Calculated properties

r²SCAN+U predicts that Sr5Cr3O12F in P21 has a minimum chromium–oxygen bond distance d_min of 1.69 Å, a minimum strontium–fluorine bond distance d_min of 2.44 Å and a minimum strontium–oxygen bond distance d_min of 2.51 Å. r²SCAN predicts that GaInCu₂Se₄ in I4̄, no. 82 has a minimum copper–selenium bond distance d_min of 2.41 Å, a minimum gallium–selenium bond distance d_min of 2.44 Å and a minimum indium–selenium bond distance d_min of 2.61 Å.